gamma-tellurium dioxide [#19] by DD-RSH-CAM with spin-orbit coupling => theoretical energy by which the lowest direct gap exceeds the band gap with the DD-RSH-CAM functional 0.35 eV
Pa₃NbSb₅ [#193] by r2SCAN+rVV10 => maximum on-site magnetic moment 0.90 μ_B, magnetization 0.18 T, absolute value of the spin polarization at EF 11 %, E(lowest non-FM order) − E(FM) 6 meV per magnetic atom